DFT results

r²SCAN run on MgNi2Cu (No. 139) finished: field gradient Vzz (Mg) = -0.34 ×10²¹ V/m², field gradient's asymmetry (Mg) = 0.00, quadrupole coupling size (Mg) = 1.62 MHz, highest NQR line (Mg) = 0.487 MHz, field gradient Vzz (Ni) = 1.11 ×10²¹ V/m², field gradient's asymmetry (Ni) = 0.00
r²SCAN run on Sr3Mg2Ga4 (C2/m) finished: electrons per atom (filled shells, Ga 4s) = 1.5, band centre from the Fermi level (filled shells, Ga 4s) = -5.99 eV, electrons per atom (filled shells, Ga 4p) = 3.0, band centre from the Fermi level (filled shells, Ga 4p) = -1.55 eV
r²SCAN run on Ta7Fe6B8 (P6/m) finished: formation energy = -0.59 eV per atom
r²SCAN run on ThRu2SiC (Cmcm) finished: mean interband ε2 from 800 to 2500 nm = 32
r²SCAN run on CsAgTcF6 (No. 163) finished: energy above hull = 24 meV/atom, cohesive energy = 4.06 eV/atom, density = 3.91 g/cm³
r²SCAN run on Sc4IrZn (No. 216) finished: interband ε2 (3 eV) = 9.0, interband ε2 (5 eV) = 6.8
r²SCAN+U run on MnIn2GaO6 (P1) finished: formation energy = -1.96 eV per atom
r²SCAN run on TiCuZn (No. 129) finished: resistivity times mean free path along worst axis = 19.5 ×10⁻¹⁶ Ω m²